Formula; System; Theory; Remark; Trap energy ET − EV for the 0/-1 transition, with respect to the a-Si3N4 valence band [eV]; Trap energy ET − EV for the -1/-3 transition, with respect to the a-Si3N4 valence band [eV]
missing N atom near the SiO2-on-Si3N4 interface; layer: amorphous Si3N4, distance from interface 2: 6.2 Å, bonded atoms: 3 Si; TASK; "one site in one model; the same calculation in HSE06 missed its lab check"; 2.60; 2.81